Computed values

| Crystal | System | Functional | Remark | Mean Br-La ICOHP for added Br bonded to 3 La [eV] | Mean bromine–lanthanum bond order (ICOBI) for added bromine bound to 3 La |
|---|---|---|---|---|---|
| rearranged hexagonal La₂O₃(0001) surface, hydroxylated with OH groups, with 2.5 Br/nm² substituted one-for-one for OH | 1.20 nm² cell | r2SCAN+rVV10 | a rebuilt layer, which a real surface needn't reach; from a provisional projection | -1.81 | 0.31 |